DFT results

[r²SCAN+rVV10 with HSE06 band edges] alpha-germanium selenide, Ti_{Ge} center (remark: less sure for a partly filled d or f shell; this method missed its lab check): (+/0) donor level above the valence band = 0.63 eV, (+/0) donor level below the conduction band = 0.73 eV
[hybrid DFT (HSE06)] cubic yttrium oxide (space group Ia-3), diffusion of interstitial C, path: the lowest for long-range travel, charge +4 (remark: a rival form or path lies close; not checked against measurements): lowest principal component of the activation elastic dipole tensor, transition state minus the orientation average of the ground state (positive if the crystal expands) = -10.2 eV, intermediate principal value of the saddle-point elastic dipole tensor relative to the orientation-averaged ground state (positive = expansive) = 1.0 eV, largest principal value of the saddle-point elastic dipole tensor relative to the orientationally averaged ground-state dipole tensor (positive for lattice expansion) = 2.1 eV
[rev-vdW-DF2//r²SCAN+rVV10] amorphous SiO2 surface bearing 4.1 OH groups per nm², reaction O-H* + Ru(EtCp)2 → O-Ru(EtCp)* + EtCpH (Ru(EtCp)2 = bis(ethylcyclopentadienyl)ruthenium) at a full inhibitor layer of methanesulfonic acid (bound by MeSO3H + OH* → CH3SO3* + H2O; 3.4 per nm²), 1.45 nm² periodic slab model (remark: not checked against measurements; a spectator ligand has slipped on or left its metal; one patch of a glass that a learned potential made; the slab has a lower form): energy of the transition state with respect to the separated reactants = 2.80 eV, surface reaction barrier starting from the adsorbed state = 3.49 eV, reaction energy to the adsorbed products, relative to the separated reactants = 2.93 eV
[ωB97M-V//ωB97X-D3(BJ)] the gas-phase dissociation GeCl3I⁻ → GeCl2I⁻ + Cl (remark: not checked against measurements): fragmentation energy at 0 K = 2.09 eV